First-principles data

We ran r2SCAN+rVV10 with HSE06 band edges on the Fm-3m lead selenide (111)/Pmn21 Cu2HgSiS4(010) heterojunction and found that its valence offset (film less substrate) is 1.57 eV. We ran r2SCAN+rVV10 on ruthenium(0001) in contact with dititanium nitride (111) and found that its spacing is 2.13 Å.